Calculated properties

r2SCAN gives monoclinic silver metaborate(001) in C2/c, No. 15 (3.8 Å thick) an electron affinity of 3.4 eV.
BEEF-vdW predicts that orthorhombic AuScBaTe3(110) in Cmcm, No. 63 (4.2 Å thick) (remark: doubtful: the cells may differ in a second way, such as a distortion that only some of them made, so their differences needn't come from the stated change) has an electron affinity of 4.2 eV.
HISS gives rhombohedral ScYCSe(11-20) in R3m, No. 160 (7.1 Å thick) an electron affinity of 2.3 eV.
LDA predicts that wurtzite magnesium sulphide(11-20) (14.1 Å thick) has an electron affinity of 3.5 eV.
TPSS predicts that the (001) surface of rock-salt AgCl in Fm-3m (13.6 Å film) has an electron affinity of 4.3 eV. Measurements on AgCl (Fm-3m) find an electron affinity of 3 eV.
TASK predicts that orthorhombic SnPbS2(100) in Pmmn, No. 59 (4.1 Å thick) has an electron affinity of 2.4 eV.
rVV10 gives a sheet of Sr2ZnO2I2 in I4/mmm (3 layers) an electron affinity of 4.1 eV.
r2SCAN gives tetragonal NaCsPo(100) in P4/nmm, No. 129 (5.4 Å thick) an electron affinity of 1.2 eV.